Simulation summary

Compound  Space group  System  Theory  Remark  Result
hexagonal YZr3  No. 194  -  PBEsol  -  near-Fermi-level density of states (DOS, window half-width ≈ 0.2 eV) 0.922 states/eV per atom
SrNi2Ge  R-3m  (11-20) surface, 6.1 Å film  HSE06  -  near-Fermi-level density of states (DOS, window half-width ≈ 0.2 eV) 0.487 states/eV per atom
Ba5ZnIn2  -  (010) film, about 7 Å thick (on the ordered crystal's own axes), with Sr for the outermost Ba  r2SCAN  -  near-Fermi-level density of states (DOS, window half-width ≈ 0.2 eV) 0.722 states/eV per atom
tetragonal Sr8Ag (100)  No. 139  film thickness 13.7 Å  r2SCAN  -  near-Fermi-level density of states (DOS, window half-width ≈ 0.2 eV) 1.282 states/eV per atom
rhombohedral MgSc2Hf  No. 166  -  HSE12  -  near-Fermi-level density of states (DOS, window half-width ≈ 0.2 eV) 0.726 states/eV per atom; Fermi velocity averaged over the Fermi surface 2.918 10⁵ m/s
tetragonal Sr2CoWO6 (100)  No. 87  film thickness 8.3 Å  r2SCAN+rVV10  not the ground state  near-Fermi-level density of states (DOS, window half-width ≈ 0.2 eV) 0.184 states/eV per atom; near-EF spin polarization -100 %; max. atomic spin moment ms 2.468 μB
orthorhombic MgTi4N5 (001)  No. 71  film thickness 22.4 Å  r2SCAN  -  near-Fermi-level density of states (DOS, window half-width ≈ 0.2 eV) 0.370 states/eV per atom
Ir2Pt  Cmcm  -  r2SCAN  -  near-Fermi-level density of states (DOS, window half-width ≈ 0.2 eV) 1.127 states/eV per atom
orthorhombic PdZn5 (010)  No. 38  film thickness 4.2 Å  HSE06  doubtful  near-Fermi-level density of states (DOS, window half-width ≈ 0.2 eV) 0.331 states/eV per atom
trigonal VSn2Se6  No. 162  2D sheet, 2-layer slab  r2SCAN+D3(BJ)  doubtful: the cells may differ in a second way, such as a distortion that only some of them made, so their differences needn't come from the stated change  near-Fermi-level density of states (DOS, window half-width ≈ 0.2 eV) 0.249 states/eV per atom
Ca3PtAl3Sn2  -  (10-10) slab, ≈12-Å-thick layer with the outermost Ca substituted by Sr, indices in the ordered crystal's lattice basis  mBEEF  -  near-Fermi-level density of states (DOS, window half-width ≈ 0.2 eV) 0.456 states/eV per atom
tetragonal UCuSb2 (100)  No. 129  film thickness 12.9 Å  PBEsol  -  near-Fermi-level density of states (DOS, window half-width ≈ 0.2 eV) 1.960 states/eV per atom; near-EF spin polarization 80.86 %; max. atomic spin moment ms 2.194 μB
hexagonal Mn5Rh (10-10)  No. 189  film thickness 15.1 Å  LDA  doubtful: the cells may be in different spin or electronic states, so their differences needn't come from the stated change  near-Fermi-level density of states (DOS, window half-width ≈ 0.2 eV) 1.313 states/eV per atom
tetragonal Y3ScIr4 (110)  No. 123  film thickness 9.3 Å  HSE06  -  near-Fermi-level density of states (DOS, window half-width ≈ 0.2 eV) 0.543 states/eV per atom
orthorhombic YPdGe2  No. 63  -  PBEsol  -  near-Fermi-level density of states (DOS, window half-width ≈ 0.2 eV) 0.317 states/eV per atom
MgScRhPd  -  (110) film, about 11 Å thick, with Li for the outermost Mg  v2-sregTM  -  near-Fermi-level density of states (DOS, window half-width ≈ 0.2 eV) 0.457 states/eV per atom
orthorhombic Mg5In (100)  No. 38  film thickness 6.5 Å  PBEsol  -  near-Fermi-level density of states (DOS, window half-width ≈ 0.2 eV) 0.555 states/eV per atom
tetragonal Ni3GeSe4 (100)  No. 121  film thickness 8.1 Å  PBEsol  -  near-Fermi-level density of states (DOS, window half-width ≈ 0.2 eV) 0.711 states/eV per atom
tetragonal Zr2Ag3 (100)  No. 129  film thickness 5.2 Å  HSE06  -  near-Fermi-level density of states (DOS, window half-width ≈ 0.2 eV) 0.627 states/eV per atom
tetragonal Au4Si  No. 121  -  HSE06  -  near-Fermi-level density of states (DOS, window half-width ≈ 0.2 eV) 0.085 states/eV per atom
Sc2RuCo  Fm-3m  (110) surface, 8.8 Å film  r2SCAN  -  near-Fermi-level density of states (DOS, window half-width ≈ 0.2 eV) 0.940 states/eV per atom
tetragonal V5GaGe2 (101)  No. 140  film thickness 6.4 Å  PBEsol  -  near-Fermi-level density of states (DOS, window half-width ≈ 0.2 eV) 1.101 states/eV per atom
orthorhombic YbPtGe (010)  No. 62  film thickness 8.7 Å  SCAN+rVV10  doubtful  near-Fermi-level density of states (DOS, window half-width ≈ 0.2 eV) 0.430 states/eV per atom
La3Pd2CuAl3  P-62m  (10-10) surface, 6.3 Å film  r2SCAN+SOC  -  near-Fermi-level density of states (DOS, window half-width ≈ 0.2 eV) 0.602 states/eV per atom
trigonal Mg3RhPt2 (10-10)  No. 164  film thickness 11.4 Å  optPBE-vdW  -  near-Fermi-level density of states (DOS, window half-width ≈ 0.2 eV) 0.396 states/eV per atom
orthorhombic BaCuSnSb (100)  No. 63  film thickness 11.8 Å  r2SCAN  -  near-Fermi-level density of states (DOS, window half-width ≈ 0.2 eV) 0.499 states/eV per atom
tetragonal BaMn2Bi2 (101)  No. 139  film thickness 4.3 Å  r2SCAN  not the ground state  near-Fermi-level density of states (DOS, window half-width ≈ 0.2 eV) 0.627 states/eV per atom; near-EF spin polarization -74.80 %; max. atomic spin moment ms 4.559 μB
tetragonal MgPt8 (110)  No. 139  film thickness 5.9 Å  PBEsol  -  near-Fermi-level density of states (DOS, window half-width ≈ 0.2 eV) 1.347 states/eV per atom
SrCrNiP2  I-4m2  (100) surface, 15.2 Å film  PBEsol  doubtful  near-Fermi-level density of states (DOS, window half-width ≈ 0.2 eV) 0.562 states/eV per atom; near-EF spin polarization -5.12 %; max. atomic spin moment ms 2.520 μB
rhombohedral CoCu2Al  No. 160  -  HSE06  -  near-Fermi-level density of states (DOS, window half-width ≈ 0.2 eV) 0.254 states/eV per atom; near-EF spin polarization -20.48 %; max. atomic spin moment ms 1.851 μB
Ir4Pt5  I4/mmm  (110) surface, 11.7 Å film  r2SCAN  -  near-Fermi-level density of states (DOS, window half-width ≈ 0.2 eV) 1.542 states/eV per atom
Ca3RhIn3Ge2  -  (10-10) slab, thickness: approx. 13 Å, indexing: ordered cell  optPBE-vdW  -  near-Fermi-level density of states (DOS, window half-width ≈ 0.2 eV) 0.664 states/eV per atom